First-principles data

Within rev-vdW-DF2, the reaction Ru(dmbd)(CO)* → Ru(dmbd)* + CO* on Al/Ru-terminated RuAl(110) (dmbd: 2,3-dimethylbutadiene) (remark: this method missed its lab check) is found to have an energy barrier for the surface reaction from the adsorbed initial state of 0.34 eV. An O atom (bonded to 4 Ga; 3.01 Å from the defect) at an O vacancy (charge +2; the missing O was bonded to 3 Ga; nearest metals Ga at 1.8 Å, Ga at 2.0 Å, Ga at 2.4 Å, Ga at 3.2 Å and Ga at 3.2 Å) in a-Ga-Zn-O (cation ratio Ga:Zn = 5:1) was studied in LAK on r2SCAN geometries (remark: such values missed their lab check; a learned potential made the glass), where its NQCC C_Q for ¹⁷O equals -2.84 MHz.